Relaxed structures from a DFT study of In on Al's site in Al2O3 (R-3c)

They can include metastable forms and reference structures, such as a clean host or a free molecule. Learned potentials proposed many of the starting structures, and made any amorphous part.

A periodic cell (Al75InO114, charge -2), relaxed in HSE06:
190
Lattice="4.7596 10.9917 -4.3321 7.1393 -9.6178 -4.3321 -11.8989 -1.374 -4.3321" pbc="T T T"
Al -0.01 -0.001 -11.072
Al -0.014 -2.737 -10.584
Al -2.382 1.357 -10.584
Al 2.377 1.366 -10.591
O -3.113 -5.392 -9.758
O -0.913 -4.152 -9.795
O -3.098 -2.868 -9.768
O 1.645 -2.856 -9.754
O 4.03 -1.251 -9.75
O -0.726 -1.249 -9.768
O -3.315 -0.004 -9.768
O 1.466 0 -9.758
O -0.707 1.286 -9.794
O 4.03 1.265 -9.75
O -3.109 2.852 -9.754
O 6.212 0.006 -9.748
O 1.654 2.83 -9.741
O -0.93 4.119 -9.746
O -3.146 5.353 -9.736
Al -4.759 -5.502 -8.901
Al 0 -5.488 -8.911
Al 2.385 -1.371 -8.901
Al 7.141 -1.369 -8.907
Al -0.006 2.744 -8.911
Al 4.759 2.744 -8.903
Al -4.765 2.751 -8.901
Al -2.453 6.847 -8.9
Al -2.38 -1.374 -8.784
Al 9.519 0 -8.454
Al -4.761 -8.247 -8.421
Al -2.379 -4.124 -8.441
Al 2.382 -4.112 -8.418
Al -4.762 0.001 -8.441
Al 0.002 0.002 -8.441
Al 4.763 0.001 -8.421
Al -2.389 4.119 -8.418
Al 2.373 4.091 -8.425
Al -4.776 8.257 -8.419
O -1.569 -2.699 -7.699
O -3.933 -1.413 -7.699
O -1.637 -0.009 -7.699
O -3.834 -9.622 -7.59
O -6.413 -8.361 -7.589
O -1.66 -8.355 -7.58
O -4.036 -6.775 -7.58
O 0.721 -6.751 -7.574
O -6.226 -5.52 -7.594
O -1.465 -5.505 -7.582
O 3.304 -5.469 -7.554
O -4.056 -4.27 -7.622
O 0.737 -4.245 -7.59
O 5.504 -4.22 -7.581
O -6.425 -2.637 -7.59
O 3.134 -2.632 -7.594
O 7.875 -2.633 -7.588
O 0.967 -1.377 -7.622
O 5.688 -1.373 -7.589
O 10.441 -1.372 -7.6
O -6.415 -0.101 -7.582
O 3.126 -0.107 -7.58
O 7.87 -0.112 -7.6
O -4.05 1.526 -7.622
O 0.74 1.484 -7.582
O 5.491 1.491 -7.59
O 10.247 1.485 -7.6
O 3.307 2.74 -7.58
O 8.061 2.741 -7.588
O -6.23 2.761 -7.58
O -1.451 2.761 -7.59
O -4.047 4.03 -7.594
O 0.726 4 -7.574
O 5.485 4.009 -7.577
O -6.414 5.613 -7.589
O -1.675 5.596 -7.554
O 3.106 5.58 -7.582
O -3.857 6.877 -7.581
O -6.417 8.136 -7.587
O -1.676 8.125 -7.571
O -4.031 9.733 -7.577
O 0.906 6.835 -7.515
Al -4.752 -2.752 -6.779
Al 0 -2.74 -6.779
Al -2.387 1.37 -6.779
Al -7.136 -6.882 -6.733
Al -2.393 -6.875 -6.735
Al 2.372 -6.851 -6.72
Al 4.768 -2.739 -6.733
Al 9.523 -2.739 -6.74
Al -7.138 1.388 -6.735
Al 2.391 1.366 -6.735
Al 7.145 1.366 -6.74
Al -4.772 5.499 -6.733
Al -0.012 5.48 -6.72
Al 4.754 5.493 -6.736
Al -2.38 9.624 -6.736
Al 2.385 -9.609 -6.254
Al -0.003 -5.493 -6.261
Al 4.771 -5.502 -6.256
Al -7.136 -1.373 -6.261
Al 7.155 -1.367 -6.252
Al -0.001 2.745 -6.261
Al -9.525 2.754 -6.259
Al 4.768 2.75 -6.259
Al -2.38 6.883 -6.256
Al 2.369 6.87 -6.254
Al 7.128 6.863 -6.256
Al -4.775 -5.472 -6.238
Al 2.367 -1.399 -6.238
Al -4.731 2.75 -6.238
In -2.38 -1.374 -5.702
O 6.38 0.119 -5.462
O 4.036 -9.729 -5.426
O 1.644 -8.139 -5.396
O 6.419 -8.13 -5.415
O -0.917 -6.881 -5.416
O 3.843 -6.866 -5.403
O -3.111 -5.69 -5.404
O 1.652 -5.635 -5.405
O 6.421 -5.612 -5.418
O -5.667 -4.08 -5.434
O -0.717 -4.016 -5.416
O 4.077 -4.027 -5.404
O -3.573 -3.193 -5.417
O 1.608 -2.867 -5.434
O -8.086 -2.735 -5.405
O 6.223 -2.744 -5.422
O -10.251 -1.476 -5.396
O -5.499 -1.493 -5.416
O -0.208 -1.498 -5.417
O 4.037 -1.49 -5.414
O -7.881 0.113 -5.416
O 1.723 0.151 -5.404
O -3.359 0.569 -5.417
O -10.439 1.373 -5.418
O -5.752 1.417 -5.404
O -0.923 1.387 -5.417
O 3.861 1.391 -5.409
O -7.895 2.649 -5.409
O 1.658 2.647 -5.416
O 6.406 2.644 -5.425
O -3.08 2.826 -5.434
O -5.487 4.242 -5.414
O -0.705 4.249 -5.405
O 4.029 4.232 -5.418
O -3.311 5.544 -5.404
O 1.467 5.494 -5.396
O 6.207 5.49 -5.418
O -0.735 6.761 -5.403
O 4.028 6.751 -5.416
O 6.411 8.348 -5.403
O 1.648 8.361 -5.426
O 3.834 9.613 -5.426
Al 4.763 -8.247 -4.575
Al -2.376 -4.188 -4.565
Al 2.437 -4.174 -4.568
Al -9.523 0.003 -4.571
Al -4.819 0.03 -4.565
Al 0.056 0.037 -4.565
Al 4.766 -0.003 -4.578
Al 2.384 4.123 -4.571
Al -2.363 4.197 -4.568
Al 4.754 8.243 -4.575
Al 2.377 -6.891 -4.087
Al -4.807 -2.826 -4.109
Al 0.092 -2.75 -4.109
Al 4.767 -2.754 -4.085
Al -7.163 1.395 -4.093
Al 2.41 1.384 -4.093
Al -2.424 1.455 -4.109
Al 0.02 5.504 -4.087
Al 4.757 5.499 -4.089
O 3.103 5.384 -3.258
O 3.113 -5.405 -3.249
O 0.94 -4.14 -3.239
O -1.621 -2.896 -3.248
O 3.13 -2.874 -3.222
O -4.077 -1.27 -3.248
O 0.767 -1.259 -3.183
O -6.24 0.016 -3.25
O -1.441 0.045 -3.248
O 3.312 0.003 -3.242
O -4.053 1.294 -3.183
O 0.754 1.274 -3.25
O -1.645 2.884 -3.239
O 3.113 2.868 -3.248
O 0.925 4.12 -3.244
Al -2.38 -1.374 -2.482
Al 2.399 -1.376 -2.388
Al 0.005 2.745 -2.404
Al 0.005 -0.009 -1.922

A periodic cell (Al75InO114), relaxed in HSE06:
190
Lattice="4.7596 10.9917 -4.3321 7.1393 -9.6178 -4.3321 -11.8989 -1.374 -4.3321" pbc="T T T"
Al 0 0 -11.08
Al 0 -2.748 -10.593
Al -2.378 1.371 -10.593
Al 2.381 1.37 -10.59
O -3.109 -5.388 -9.751
O -0.915 -4.139 -9.772
O -3.101 -2.867 -9.766
O 1.651 -2.859 -9.751
O -0.724 -1.255 -9.766
O -3.309 -0.003 -9.766
O 1.463 -0.002 -9.751
O 6.222 0.001 -9.755
O -0.716 1.273 -9.772
O -3.108 2.856 -9.751
O -0.925 4.118 -9.751
O 4.034 -1.259 -9.749
O 4.033 1.261 -9.748
O 1.654 2.848 -9.746
O -3.117 5.375 -9.748
Al -4.759 -5.5 -8.907
Al 0.004 -5.496 -8.911
Al -2.378 -1.375 -8.917
Al 2.385 -1.375 -8.907
Al 7.14 -1.376 -8.908
Al -4.759 2.75 -8.907
Al -0.001 2.748 -8.911
Al 4.76 2.745 -8.903
Al -2.402 6.861 -8.906
Al -4.758 -8.247 -8.423
Al -2.374 -4.136 -8.442
Al 2.391 -4.123 -8.43
Al -4.77 0.001 -8.442
Al 0.01 0.008 -8.442
Al 4.763 -0.001 -8.423
Al 9.521 -0.001 -8.426
Al -2.382 4.129 -8.43
Al 2.378 4.099 -8.423
Al -4.762 8.248 -8.421
O -1.576 -2.677 -7.661
O -3.906 -1.419 -7.661
O -1.652 -0.03 -7.661
O -3.834 -9.62 -7.587
O -6.411 -8.358 -7.588
O -1.654 -8.356 -7.579
O -4.031 -6.765 -7.581
O 0.725 -6.758 -7.578
O -6.218 -5.505 -7.59
O -1.457 -5.502 -7.582
O 3.307 -5.491 -7.577
O 0.746 -4.251 -7.588
O -4.033 -4.249 -7.589
O 5.495 -4.233 -7.583
O -6.431 -2.643 -7.588
O 3.118 -2.636 -7.59
O 7.872 -2.637 -7.587
O 0.938 -1.372 -7.589
O 5.686 -1.376 -7.588
O 10.445 -1.375 -7.591
O -6.413 -0.109 -7.582
O 3.117 -0.112 -7.581
O 7.87 -0.114 -7.591
O -4.039 1.495 -7.589
O 0.736 1.486 -7.582
O 5.49 1.486 -7.587
O 10.249 1.485 -7.591
O 3.306 2.742 -7.58
O 8.063 2.745 -7.587
O -6.219 2.752 -7.581
O -1.45 2.768 -7.588
O -4.034 4.015 -7.589
O 0.732 4.003 -7.578
O 5.488 4.009 -7.579
O -6.409 5.609 -7.588
O -1.657 5.606 -7.577
O 3.109 5.595 -7.58
O -3.839 6.872 -7.583
O -6.41 8.132 -7.587
O -1.658 8.131 -7.578
O -4.028 9.731 -7.579
O 0.916 6.846 -7.548
Al -4.803 -2.783 -6.757
Al 0.054 -2.771 -6.758
Al -2.385 1.429 -6.757
Al -7.139 -6.876 -6.743
Al -2.383 -6.874 -6.737
Al 2.375 -6.858 -6.729
Al 4.766 -2.748 -6.743
Al 9.523 -2.748 -6.748
Al -7.137 1.379 -6.737
Al 2.387 1.369 -6.737
Al 7.141 1.37 -6.748
Al -4.761 5.498 -6.743
Al -0.006 5.482 -6.729
Al 4.761 5.491 -6.735
Al -2.381 9.619 -6.735
Al -4.765 -5.505 -6.257
Al -0.004 -5.502 -6.26
Al 4.765 -5.499 -6.258
Al -7.139 -1.367 -6.259
Al 2.392 -1.378 -6.257
Al 7.143 -1.374 -6.261
Al -9.52 2.748 -6.258
Al 0.009 2.744 -6.26
Al 4.764 2.748 -6.258
Al -4.761 2.757 -6.257
Al -2.378 6.872 -6.258
Al 7.138 6.867 -6.258
Al 2.384 -9.608 -6.248
Al 2.371 6.865 -6.248
In -2.378 -1.375 -6.11
O 4.035 -9.732 -5.421
O 1.648 -8.132 -5.406
O 6.413 -8.137 -5.423
O -0.922 -6.874 -5.413
O 3.839 -6.867 -5.411
O -3.113 -5.64 -5.409
O 1.649 -5.615 -5.413
O 6.415 -5.612 -5.417
O -5.543 -4.038 -5.426
O -0.73 -4.005 -5.422
O 4.045 -4.016 -5.416
O -3.413 -2.932 -5.369
O 1.511 -2.785 -5.426
O -8.063 -2.743 -5.413
O 6.221 -2.749 -5.419
O -10.243 -1.483 -5.405
O -5.479 -1.487 -5.422
O -0.512 -1.494 -5.37
O 4.037 -1.49 -5.419
O -7.868 0.114 -5.413
O 1.683 0.121 -5.409
O 6.396 0.114 -5.44
O -3.209 0.3 -5.369
O -10.44 1.372 -5.416
O -5.704 1.394 -5.409
O -0.924 1.367 -5.422
O 3.848 1.379 -5.414
O -7.876 2.639 -5.413
O 1.657 2.635 -5.413
O 6.411 2.638 -5.419
O -3.101 2.697 -5.426
O -5.486 4.238 -5.419
O -0.72 4.232 -5.413
O 4.032 4.233 -5.416
O -3.302 5.508 -5.416
O 1.461 5.49 -5.405
O 6.214 5.494 -5.417
O -0.73 6.755 -5.411
O 4.029 6.759 -5.423
O 1.652 8.357 -5.421
O 6.416 8.352 -5.411
O 3.837 9.614 -5.421
Al 4.761 -8.243 -4.575
Al 2.4 -4.14 -4.574
Al -9.518 0 -4.571
Al 4.761 -0.004 -4.579
Al -2.373 4.145 -4.574
Al 2.384 4.121 -4.571
Al 4.763 8.242 -4.575
Al -2.372 -4.183 -4.545
Al -4.812 0.024 -4.545
Al 0.051 0.033 -4.545
Al 2.379 -6.877 -4.089
Al -4.779 -2.783 -4.078
Al 0.042 -2.751 -4.078
Al 4.757 -2.757 -4.098
Al -7.155 1.387 -4.091
Al -2.396 1.408 -4.078
Al 2.402 1.38 -4.091
Al 0.009 5.495 -4.089
Al 4.76 5.496 -4.091
O 3.109 -5.391 -3.251
O -1.651 -2.857 -3.273
O -4.025 -1.264 -3.273
O -1.458 -0.005 -3.273
O 3.109 5.382 -3.255
O 0.928 -4.131 -3.246
O 3.114 -2.867 -3.245
O 0.754 -1.259 -3.216
O -6.225 0.005 -3.247
O 3.308 0.003 -3.246
O -4.045 1.279 -3.216
O 0.741 1.266 -3.247
O -1.645 2.866 -3.246
O 3.113 2.863 -3.247
O 0.926 4.119 -3.246
Al -2.378 -1.375 -2.408
Al 2.397 -1.376 -2.397
Al 0.005 2.749 -2.402
Al 0.01 -0.009 -1.916

A periodic cell (Al75InO114), relaxed in HSE06:
190
Lattice="4.7596 10.9917 -4.3321 7.1393 -9.6178 -4.3321 -11.8989 -1.374 -4.3321" pbc="T T T"
Al -0.002 0.001 -11.078
Al -0.002 -2.747 -10.592
Al -2.38 1.372 -10.592
Al 2.379 1.371 -10.588
O -0.917 -4.138 -9.77
O -3.103 -2.866 -9.764
O -0.726 -1.254 -9.764
O -3.311 -0.002 -9.764
O 6.22 0.002 -9.753
O -0.718 1.275 -9.77
O -3.111 -5.387 -9.749
O 1.649 -2.858 -9.749
O 4.032 -1.258 -9.748
O 1.461 -0.001 -9.749
O 4.031 1.262 -9.746
O 1.652 2.849 -9.744
O -3.11 2.857 -9.749
O -0.928 4.119 -9.75
O -3.119 5.376 -9.746
Al -4.761 -5.499 -8.905
Al 0.002 -5.495 -8.909
Al -2.38 -1.374 -8.915
Al 2.383 -1.374 -8.905
Al 7.138 -1.375 -8.906
Al -0.003 2.749 -8.909
Al 4.759 2.746 -8.901
Al -4.761 2.751 -8.905
Al -2.404 6.862 -8.905
Al -4.76 -8.246 -8.422
Al -2.376 -4.135 -8.44
Al 2.389 -4.122 -8.429
Al -4.773 0.002 -8.44
Al 0.009 0.01 -8.44
Al 4.761 0.001 -8.422
Al 9.519 0 -8.425
Al -2.384 4.13 -8.429
Al 2.376 4.1 -8.421
Al -4.764 8.249 -8.419
O -1.578 -2.675 -7.66
O -3.908 -1.418 -7.66
O -1.654 -0.029 -7.659
O -3.836 -9.619 -7.585
O -6.413 -8.357 -7.586
O -1.656 -8.355 -7.578
O -4.033 -6.765 -7.579
O 0.723 -6.757 -7.576
O -6.22 -5.504 -7.588
O -1.459 -5.501 -7.581
O 3.306 -5.489 -7.575
O 0.745 -4.25 -7.587
O -4.035 -4.248 -7.587
O 5.493 -4.232 -7.582
O -6.433 -2.642 -7.587
O 3.117 -2.635 -7.588
O 7.87 -2.636 -7.585
O 0.936 -1.371 -7.587
O 5.684 -1.375 -7.586
O 10.443 -1.374 -7.59
O -6.415 -0.108 -7.581
O 3.115 -0.111 -7.579
O 7.867 -0.113 -7.59
O -4.041 1.496 -7.587
O 0.734 1.487 -7.581
O 5.488 1.488 -7.585
O 10.247 1.487 -7.59
O 3.304 2.743 -7.578
O 8.061 2.746 -7.585
O -6.221 2.753 -7.579
O -1.451 2.77 -7.587
O -4.036 4.017 -7.588
O 0.73 4.004 -7.576
O 5.486 4.01 -7.577
O -6.411 5.61 -7.586
O -1.659 5.607 -7.575
O 3.108 5.596 -7.578
O -3.841 6.873 -7.582
O -6.412 8.133 -7.585
O -1.66 8.132 -7.576
O -4.03 9.732 -7.577
O 0.914 6.847 -7.546
Al -4.805 -2.782 -6.756
Al 0.052 -2.77 -6.756
Al -2.387 1.43 -6.756
Al -7.141 -6.875 -6.741
Al -2.385 -6.873 -6.735
Al 2.373 -6.857 -6.727
Al 4.764 -2.747 -6.741
Al 9.521 -2.747 -6.746
Al -7.139 1.38 -6.735
Al 2.385 1.371 -6.736
Al 7.139 1.371 -6.746
Al -4.763 5.5 -6.741
Al -0.008 5.483 -6.727
Al 4.759 5.492 -6.733
Al -2.383 9.62 -6.733
Al -4.767 -5.504 -6.255
Al -0.006 -5.501 -6.258
Al 4.763 -5.498 -6.256
Al -7.141 -1.366 -6.258
Al 2.39 -1.377 -6.255
Al 7.141 -1.373 -6.259
Al -9.522 2.75 -6.256
Al 0.007 2.745 -6.258
Al 4.762 2.749 -6.256
Al -4.763 2.758 -6.255
Al -2.38 6.873 -6.256
Al 7.136 6.868 -6.256
Al 2.382 -9.607 -6.246
Al 2.369 6.866 -6.246
In -2.38 -1.374 -6.109
O 4.033 -9.73 -5.42
O 1.646 -8.131 -5.404
O 6.411 -8.136 -5.421
O -0.924 -6.873 -5.411
O 3.837 -6.866 -5.41
O -3.115 -5.639 -5.407
O 1.647 -5.614 -5.411
O 6.413 -5.611 -5.415
O -5.545 -4.037 -5.425
O -0.732 -4.004 -5.42
O 4.043 -4.015 -5.414
O -3.415 -2.931 -5.367
O 1.509 -2.784 -5.425
O -8.065 -2.742 -5.411
O 6.219 -2.748 -5.417
O -10.245 -1.482 -5.404
O -5.482 -1.486 -5.42
O -0.514 -1.492 -5.367
O 4.035 -1.489 -5.418
O -7.87 0.115 -5.411
O 1.681 0.122 -5.407
O 6.394 0.115 -5.438
O -3.211 0.301 -5.367
O -10.442 1.373 -5.414
O -5.706 1.395 -5.407
O -0.926 1.368 -5.42
O 3.846 1.38 -5.412
O -7.878 2.64 -5.412
O 1.655 2.636 -5.411
O 6.409 2.639 -5.417
O -3.103 2.698 -5.425
O -5.488 4.239 -5.418
O -0.722 4.233 -5.411
O 4.03 4.234 -5.414
O -3.304 5.509 -5.414
O 1.459 5.491 -5.404
O 6.212 5.495 -5.415
O -0.732 6.756 -5.41
O 4.027 6.76 -5.421
O 1.65 8.358 -5.42
O 6.414 8.353 -5.41
O 3.835 9.616 -5.42
Al 4.76 -8.242 -4.574
Al 2.398 -4.139 -4.573
Al -9.52 0.002 -4.569
Al 4.759 -0.003 -4.577
Al -2.374 4.146 -4.573
Al 2.382 4.122 -4.569
Al 4.761 8.243 -4.574
Al -2.374 -4.182 -4.543
Al -4.814 0.025 -4.543
Al 0.049 0.034 -4.543
Al 2.377 -6.876 -4.087
Al -4.781 -2.782 -4.076
Al 4.755 -2.756 -4.096
Al 0.04 -2.75 -4.076
Al -7.156 1.388 -4.089
Al -2.398 1.409 -4.076
Al 2.401 1.381 -4.089
Al 0.007 5.496 -4.087
Al 4.758 5.497 -4.09
O -1.653 -2.856 -3.271
O -4.027 -1.263 -3.271
O -1.46 -0.004 -3.271
O 3.107 5.383 -3.253
O 3.107 -5.389 -3.25
O 0.927 -4.129 -3.244
O 3.112 -2.866 -3.243
O 0.752 -1.258 -3.214
O -6.227 0.006 -3.246
O 3.306 0.004 -3.244
O -4.047 1.28 -3.214
O 0.739 1.267 -3.246
O -1.647 2.867 -3.244
O 3.111 2.864 -3.246
O 0.924 4.12 -3.245
Al -2.38 -1.374 -2.406
Al 2.395 -1.375 -2.395
Al 0.003 2.75 -2.401
Al 0.008 -0.007 -1.914

A periodic cell (Al75InO114, charge -1, net moment 1 μB), relaxed in HSE06:
190
Lattice="4.7596 10.9917 -4.3321 7.1393 -9.6178 -4.3321 -11.8989 -1.374 -4.3321" pbc="T T T"
Al -0.007 0 -11.072
Al -0.009 -2.741 -10.587
Al -2.382 1.362 -10.587
Al 2.378 1.368 -10.59
O -3.111 -5.389 -9.753
O -0.916 -4.142 -9.779
O -3.1 -2.866 -9.761
O 1.647 -2.856 -9.753
O -0.728 -1.252 -9.761
O -3.312 -0.005 -9.761
O 1.463 0 -9.753
O 6.218 0.004 -9.753
O -0.714 1.278 -9.779
O -3.11 2.854 -9.753
O 4.032 -1.254 -9.75
O 4.031 1.263 -9.749
O 1.652 2.838 -9.742
O -0.93 4.116 -9.749
O -3.133 5.364 -9.742
Al -4.759 -5.501 -8.904
Al 0 -5.49 -8.909
Al 2.384 -1.371 -8.904
Al 7.14 -1.372 -8.907
Al -4.764 2.75 -8.904
Al -0.005 2.745 -8.909
Al 4.759 2.744 -8.902
Al -2.427 6.854 -8.905
Al -2.38 -1.374 -8.836
Al -4.761 -8.248 -8.422
Al -2.377 -4.125 -8.436
Al 2.386 -4.116 -8.424
Al -4.764 -0.001 -8.436
Al 0.002 0.004 -8.436
Al 4.764 0.001 -8.422
Al 9.519 0 -8.439
Al -2.388 4.124 -8.424
Al 2.373 4.094 -8.423
Al -4.77 8.253 -8.419
O -1.577 -2.683 -7.667
O -3.914 -1.415 -7.667
O -1.648 -0.025 -7.667
O -3.836 -9.621 -7.587
O -6.413 -8.361 -7.588
O -1.659 -8.355 -7.578
O -4.035 -6.772 -7.58
O 0.721 -6.753 -7.575
O -6.224 -5.515 -7.593
O -1.462 -5.503 -7.58
O 3.305 -5.479 -7.566
O -4.048 -4.263 -7.605
O 0.741 -4.247 -7.589
O 5.499 -4.227 -7.582
O -6.428 -2.64 -7.589
O 3.129 -2.633 -7.593
O 7.873 -2.634 -7.586
O 0.956 -1.374 -7.605
O 5.688 -1.374 -7.588
O 10.441 -1.373 -7.594
O -6.414 -0.104 -7.58
O 3.123 -0.109 -7.58
O 7.869 -0.113 -7.594
O -4.048 1.515 -7.605
O 0.737 1.485 -7.58
O 5.491 1.488 -7.587
O 10.247 1.485 -7.594
O 3.306 2.741 -7.578
O 8.061 2.742 -7.586
O -6.227 2.759 -7.58
O -1.452 2.765 -7.589
O -4.043 4.026 -7.593
O 0.728 4.001 -7.575
O 5.485 4.009 -7.577
O -6.414 5.612 -7.588
O -1.667 5.601 -7.566
O 3.106 5.587 -7.58
O -3.849 6.876 -7.582
O -6.415 8.135 -7.586
O -1.667 8.128 -7.574
O -4.03 9.732 -7.577
O 0.909 6.839 -7.53
Al -4.781 -2.772 -6.766
Al 0.032 -2.754 -6.766
Al -2.39 1.404 -6.766
Al -7.141 -6.88 -6.738
Al -2.39 -6.874 -6.735
Al 2.372 -6.853 -6.724
Al 4.769 -2.744 -6.738
Al 9.523 -2.742 -6.74
Al -7.138 1.384 -6.735
Al 2.388 1.367 -6.735
Al 7.142 1.368 -6.74
Al -4.768 5.502 -6.738
Al -0.011 5.48 -6.724
Al 4.757 5.493 -6.735
Al -2.381 9.622 -6.735
Al 2.384 -9.606 -6.252
Al -4.775 -5.494 -6.25
Al -0.005 -5.497 -6.259
Al 4.767 -5.5 -6.257
Al -7.138 -1.369 -6.259
Al 2.386 -1.388 -6.25
Al 7.15 -1.37 -6.255
Al 0.003 2.744 -6.259
Al 4.766 2.749 -6.257
Al -9.524 2.752 -6.257
Al -4.751 2.76 -6.25
Al -2.38 6.878 -6.257
Al 2.368 6.867 -6.252
Al 7.132 6.865 -6.257
In -2.38 -1.374 -5.902
O 4.036 -9.73 -5.425
O 1.645 -8.135 -5.4
O 6.414 -8.135 -5.421
O -0.921 -6.878 -5.413
O 3.84 -6.866 -5.406
O -3.116 -5.666 -5.406
O 1.65 -5.624 -5.409
O 6.417 -5.613 -5.418
O -5.607 -4.062 -5.433
O -0.724 -4.012 -5.417
O 4.06 -4.021 -5.41
O -3.502 -3.073 -5.399
O 1.561 -2.825 -5.433
O -8.075 -2.739 -5.409
O 6.223 -2.747 -5.42
O -10.247 -1.479 -5.4
O -5.492 -1.489 -5.417
O -0.347 -1.497 -5.399
O 4.039 -1.49 -5.417
O -7.875 0.115 -5.413
O 1.706 0.135 -5.406
O 6.39 0.116 -5.447
O -3.29 0.448 -5.399
O -10.441 1.373 -5.416
O -5.729 1.41 -5.406
O -0.923 1.379 -5.417
O 3.855 1.385 -5.41
O -7.887 2.646 -5.41
O 1.657 2.64 -5.413
O 6.408 2.641 -5.421
O -3.094 2.764 -5.433
O -5.489 4.243 -5.417
O -0.714 4.24 -5.409
O 4.029 4.233 -5.416
O -3.307 5.527 -5.41
O 1.463 5.492 -5.4
O 6.209 5.493 -5.418
O -0.734 6.758 -5.406
O 4.027 6.757 -5.421
O 1.649 8.36 -5.425
O 6.413 8.351 -5.406
O 3.834 9.614 -5.425
Al 4.761 -8.245 -4.574
Al -2.376 -4.19 -4.555
Al 2.417 -4.155 -4.572
Al -9.521 0.002 -4.57
Al -4.82 0.031 -4.555
Al 0.057 0.037 -4.555
Al 4.765 -0.003 -4.577
Al 2.383 4.123 -4.57
Al -2.37 4.171 -4.572
Al 4.757 8.243 -4.574
Al 2.377 -6.884 -4.087
Al -4.793 -2.804 -4.093
Al 4.761 -2.756 -4.092
Al 0.066 -2.749 -4.093
Al -7.16 1.393 -4.091
Al -2.411 1.431 -4.093
Al 2.407 1.382 -4.091
Al 0.014 5.5 -4.087
Al 4.757 5.499 -4.09
O 3.109 -5.397 -3.25
O -1.64 -2.872 -3.269
O -4.047 -1.265 -3.269
O -1.452 0.015 -3.269
O 3.105 5.385 -3.255
O 0.933 -4.134 -3.242
O 3.122 -2.871 -3.234
O 0.762 -1.259 -3.198
O -6.233 0.012 -3.248
O 3.31 0.004 -3.243
O -4.051 1.289 -3.198
O 0.748 1.27 -3.248
O -1.646 2.875 -3.242
O 3.113 2.866 -3.246
O 0.925 4.12 -3.245
Al -2.38 -1.374 -2.445
Al 2.398 -1.376 -2.392
Al 0.004 2.747 -2.403
Al 0.008 -0.009 -1.92
